Calculated properties

compound, system, method, remark, C_Q (e²qQ/h) of ¹¹⁵In [MHz]
amorphous InGaZnO4 of low density (5.24 g/cm³), "In atom (bonded to 6 O at 2.12 to 2.40 Å), defect-free, quenched sample 2", HSE06 on r²SCAN geometries, "such values missed their lab check, which had only other elements; a learned potential made the glass", 243